fluorite PtAl2(110) under a thin melt-quenched TiN layer, surface cell of 148 Å², layer of 45 atoms/nm², ensemble average over 2 samples
functional: LAK + Boltzmann transport
remark: the same calculation in r2SCAN missed its lab check on pure metals; a learned potential made the layer; so thin a layer can crystallize, which makes the result depend on the cell
diffuseness 1 - p of electron scattering (share of drift momentum lost, 0 if specular): 0.877
added resistivity times thickness per surface of a thick film (averaged over current directions): 12.78 μΩ cm nm
added resistivity times thickness per surface of a thick film (current along [1-10]): 12.16 μΩ cm nm
added resistivity times thickness per surface of a thick film (current along [001]): 13.40 μΩ cm nm